DFT results

crystal & symmetry & system & theory & remark & formation enthalpy [eV] \\
\hline
Ni4Ga3Ge & R3 & neutral Ge vacancy, 32-atom cell, from the pure elements & HSE06 hybrid DFT & doubtful: it includes the strain energy of another functional's geometry & 2.16 \\
ordered Sc$_{0.75}$Ga$_{0.25}$N & Cmmm, #65 & neutral point defect Va$_\text{N}$ (next to 1 Ga and 5 Sc), 32-atom supercell, referenced to the pure elements & PET-OMat-S (machine-learned potential) & - & 3.37 \\
La$_{2}$Pt$_{8}$P & Cm, #8 & neutral point defect La$_\text{Pt}$ (site 2 of 5), 33-atom supercell, referenced to the pure elements & r2SCAN+SOC & doubtful: it includes the strain energy of another functional's geometry & 2.32 \\
Ga$_{6}$N$_{3}$P$_{2}$As & Pm, #6 & neutral point defect Va$_\text{N}$ (site 3 of 3), 24-atom supercell, referenced to the pure elements & r2SCAN meta-GGA & - & 2.23 \\
Ti$_{2}$IrRh$_{9}$ & P4/mmm, #123 & neutral point defect Rh$_\text{Ir}$, 48-atom supercell, referenced to the pure elements & HSE06 hybrid DFT & doubtful: it includes the strain energy of another functional's geometry & 0.02 \\
Ga5As4Sb & I-4 & neutral Ga-on-Sb antisite, 40-atom cell, from the pure elements & HSE06 hybrid DFT & doubtful: it includes the strain energy of another functional's geometry & 2.22 \\
TaNi & P4/mmm, #123 & neutral point defect Ta$_\text{Ni}$, 32-atom simulation cell, Ni-rich chemical potentials & r2SCAN meta-GGA & - & 1.81 \\
LaZnSi & I4$_{1}$md, #109 & neutral point defect H$_\text{i}$, 30-atom supercell, referenced to the pure elements & BEEF-vdW & doubtful: it includes the strain energy of another functional's geometry & -0.56 \\
Zr$_{2}$PtS$_{6}$ & P$\bar{3}$m1, #164 & neutral point defect Zr$_\text{Pt}$, 36-atom supercell, referenced to the pure elements & r2SCAN+D3(BJ) & - & -3.08 \\
LiBa3Ta2O9 & P-3m1 & neutral O vacancy (next to 1 Li and 1 Ta), 30-atom cell, from the pure elements & LAK & doubtful: it includes the strain energy of another functional's geometry & -0.12 \\
Cd6S4SeTe & R3 & neutral Cd vacancy (next to 4 S), 24-atom cell, from the pure elements & HSE06 hybrid DFT & doubtful: it includes the strain energy of another functional's geometry & 4.89 \\
Ta$_{3}$Nb$_{2}$TiC$_{6}$ & P1, #1 & neutral point defect C$_\text{i}$, 24-atom supercell, referenced to the pure elements & HSE06 hybrid DFT & doubtful: it includes the strain energy of another functional's geometry & 5.26 \\
ordered MoS$_{1.5}$Te$_{0.5}$ & P$\bar{3}$m1, #164 & neutral point defect Te$_\text{S}$ (site 2 of 3), 36-atom supercell, referenced to the pure elements & HSE06+D3(BJ) & doubtful: it includes the strain energy of another functional's geometry & 0.77 \\
TaW$_{6}$Mo & Cmmm, #65 & neutral point defect Va$_\text{W}$ (site 2 of 3), 32-atom supercell, referenced to the pure elements & r2SCAN meta-GGA & - & 3.75 \\
ordered Hg$_{0.125}$Zn$_{0.875}$S & Cm, #8 & neutral point defect Va$_\text{S}$ (site 3 of 8), 32-atom supercell, referenced to the pure elements & HSE06 hybrid DFT & doubtful: it includes the strain energy of another functional's geometry & 3.86 \\
Co$_{7}$Ni$_{2}$ & P$\bar{3}$1m, #162 & neutral point defect Ni$_\text{Co}$ (next to 6 Co and 6 Ni), 27-atom simulation cell, Ni-rich chemical potentials & HSE06 hybrid DFT & doubtful: it includes the strain energy of another functional's geometry & -0.16 \\